Co2NiSi2 (R3m) / PBEsol (remark: without LO-TO splitting) / ω_max(Γ): 385 1/cm
intermetallic Y2Zn2Pb (P4/mbm) / PET-OMAD-S (machine-learned potential) (remark: without LO-TO splitting) / ω_max(Γ): 212 1/cm
MgPbSnTe3 (magnesium lead tin telluride) (P3m1) / MACE-MPA-0 (machine-learned potential) (remark: without LO-TO splitting) / ω_max(Γ): 199 1/cm
CuAu6In2 (C2/m) / SevenNet-l3i5 (machine-learned potential) (remark: without LO-TO splitting) / ω_max(Γ): 136 1/cm
HfTi2P4 (Immm) / MACE-MPA-0 (machine-learned potential) (remark: without LO-TO splitting) / ω_max(Γ): 329 1/cm
Zr2CdC (zirconium cadmium carbide) (P6_3/mmc) / PBEsol (remark: without LO-TO splitting) / ω_max(Γ): 581 1/cm
Ti2TaSi3C6 (P3m1) / PET-OMat-S (machine-learned potential) (remark: without LO-TO splitting) / ω_max(Γ): 776 1/cm
intermetallic Fe3CoPd4 (P4/mmm) / SevenNet-l3i5 (machine-learned potential) (remark: without LO-TO splitting) / ω_max(Γ): 280 1/cm
Sr2Cu2BiSb (P-4m2) / PBEsol (remark: without LO-TO splitting) / ω_max(Γ): 160 1/cm
Ta5WCo4 (P4/mmm) / PBEsol (remark: without LO-TO splitting) / ω_max(Γ): 211 1/cm
intermetallic YNi4Ga2Al (R-3m) / PBEsol (remark: without LO-TO splitting) / ω_max(Γ): 404 1/cm
CuPdPSeS (Cmc2_1) / SevenNet-0 (machine-learned potential) (remark: doubtful: it relaxed to a cell whose proportions differ from the given one's by over 8%; without LO-TO splitting) / ω_max(Γ): 437 1/cm
intermetallic ZrPd2In5 (I4/mmm) / PET-OMat-S (machine-learned potential) (remark: without LO-TO splitting) / ω_max(Γ): 163 1/cm
CaMg5As4 (calcium magnesium arsenide) (P-3m1) / PBEsol (remark: without LO-TO splitting) / ω_max(Γ): 282 1/cm
Pb2CdO3 (I4/mmm) / PBEsol (remark: without LO-TO splitting) / ω_max(Γ): 438 1/cm
intermetallic TiNiCu2 (P4/nmm) / PBEsol (remark: without LO-TO splitting) / ω_max(Γ): 291 1/cm